DFT results

According to r2SCAN+rVV10, a Zn-on-Al substitution (Zn_{Al}) in ScV2AlO6 (R3, No. 146) (substituted fraction x = 1/4) has a spin polarization near EF of 100 % and a net magnetic moment of the simulation cell (spin only) of 15 μB.